First-principles data

Crystal	Space group	Theory	E_form [eV atom⁻¹]	measured
HP-Bi₂O₃	P31c	hybrid DFT (HSE06)	-1.06	Bi2O3 (monoclinic, P21/c): formation enthalpy = -574 kJ/mol (298 K)